DFT results

Within HSE06, tetragonal SrHgZn2F8 (I-4, tetragonal) is found to have a theoretical Eg of 5.16 eV.

Within r2SCAN, rhombohedral Mg4AgZn3 (R-3m, rhombohedral) is found to have a stiffness coefficient c11 of 116 GPa, a stiffness coefficient c12 of 40.8 GPa, a stiffness coefficient c13 of 24.7 GPa, a stiffness coefficient c33 of 136 GPa, a stiffness coefficient c44 of 24.5 GPa and a stiffness coefficient c14 of -21.8 GPa.

Within r2SCAN, cubic V6RuPd (Pm-3, cubic) is found to have an enthalpy of formation of -0.23 eV/atom.

trigonal Sr3Ga2SbO9 (P-3m1, trigonal) was studied in r2SCAN, where its distance between the nearest gallium and oxygen atoms equals 1.96 Å, its distance between the nearest antimony and oxygen atoms equals 1.96 Å and its distance between the nearest strontium and oxygen atoms equals 2.74 Å.

orthorhombic Sr3Mg5Zn6 (Immm, orthorhombic) was studied in r2SCAN, where its colour parameter L* equals 84, its a* value equals -1, its b* equals 3 and its CIELAB chroma equals 3.

triclinic Rb2GaNpCl6 (P-1, triclinic) was studied in r2SCAN+rVV10, where its unsigned on-site spin magnetic moment (Np, w/ SOC) equals 3.54 μB and its total spin magnetization with SOC equals 3.88 μB per formula unit.

trigonal TlSnVCl6 (P312, trigonal) was studied in r2SCAN+U+rVV10 shifted to the HSE06 gap, where its ordinary refractive index at 589 nm equals 1.38 and its refractive index nc at 589 nm equals 1.98.

Within r2SCAN, tetragonal ScHfGa2 (P4/mmm, tetragonal) is found to have an interband ε2 at 0.5 eV of 27, an interband ε2 at 0.75 eV of 23, an interband ε2 at 1 eV of 22, an interband ε2 at 1.25 eV of 19, an interband ε2 at 1.5 eV of 15 and an interband ε2 at 2 eV of 18.

Within r2SCAN, monoclinic Rb2KNpO4 (C2/m, monoclinic) is found to have a neptunium site moment of 1.74 μB.

Cu6NbVSe8 (P-42m) was studied in r2SCAN, where its basal-plane hole effective mass equals 0.63 m_0 and its hole effective mass along the c axis equals 1.7 m_0.

Within r2SCAN+rVV10, C16H21NO2 (P21) is found to have an E_hull of 142 meV per atom, a cohesive energy per atom of 4.74 eV/atom and a theoretical density of 1.31 g/cm3.

Within r2SCAN+U, orthorhombic Ag2CoF4 (Pbca, orthorhombic) is found to have a highest spin moment in any atom-centred sphere of 2.63 μB, an average spin splitting in the highest 1 eV of occupied states of 0.005 eV, an average spin splitting in the lowest 1 eV of unoccupied states of 0.005 eV and an energy difference E_non-AM − EAM between the most stable non-altermagnetic and altermagnetic orders of 0.0 meV per magnetic atom.

orthorhombic Y4GaCBi (Cmcm, orthorhombic) was studied in r2SCAN, where its total solar absorptance of an opaque surface equals 54 %, its visible light transmittance of a 10 nm film equals 36 %, its spectral width of the indefinite-permittivity range equals 0.00 eV and its ⟨ε2^inter⟩ (800–2500 nm) equals 23.

Within r2SCAN, cubic Y2Pd21Si6 (Fm-3m, cubic) is found to have a DOS at the Fermi level of 0.47 per eV per atom.

monoclinic Ca4ZnIn (C2/c, monoclinic) was studied in r2SCAN, where its volume-normalized absorption cross section of a small nanosphere in water (400–700 nm) equals 40 μm²/μm³ and its volume-normalized absorption cross section of a small nanosphere in water (700–1350 nm) equals 5.3 μm²/μm³.

Within r2SCAN, monoclinic ZrRh2Pt8 (C2/m, monoclinic) is found to have a number of electrons in occupied 4d states per Zr atom of 2.9, an occupied Zr 4d band centre relative to EF of -3.70 eV, a number of electrons in occupied 4d states per Rh atom of 8.2, an occupied Rh 4d band centre relative to EF of -2.60 eV, a number of electrons in occupied 5d states per Pt atom of 8.9 and an occupied Pt 5d band centre relative to EF of -3.52 eV.

triclinic Li2Ca2P6O18·8H2O (P-1, triclinic) was studied in r2SCAN, where its enthalpy of formation equals -1.90 eV/atom.

Within r2SCAN+rVV10, monoclinic Ba2In2Sb3 (C2/m, monoclinic) is found to have an atomic volume of 35.5 Å3/atom.

monoclinic K2U2VSe6 (C2/m, monoclinic) was studied in r2SCAN+rVV10, where its uranium site moment equals 2.13 μB and its vanadium site moment equals 2.36 μB.

Within r2SCAN, orthorhombic aluminum fluoride (Cmmm, orthorhombic) is found to have a distance between the nearest aluminum and fluorine atoms of 1.79 Å.

tetragonal PaUSbN2 (I4mm, tetragonal) was studied in r2SCAN, where its number of electrons in occupied 6d states per Pa atom equals 2.1, its occupied Pa 6d band centre relative to EF equals -4.18 eV, its number of electrons in occupied 5f states per Pa atom equals 1.6, its occupied Pa 5f band centre relative to EF equals -2.38 eV, its number of electrons in occupied 6d states per U atom equals 1.9 and its occupied U 6d band centre relative to EF equals -3.97 eV.

triclinic YScMg3 (P-1, triclinic) was studied in r2SCAN, where its yttrium site moment equals 0.12 μB and its scandium site moment equals 0.12 μB.

Within r2SCAN, hexagonal Ti3Rh2Sn3 (P-62m, hexagonal) is found to have an interband ε2 at 3 eV of 20 and an interband ε2 at 5 eV of 8.6.

Within r2SCAN, tetragonal Ca2AgGe (P4/mmm, tetragonal) is found to have an atomic volume of 24.0 Å3/atom.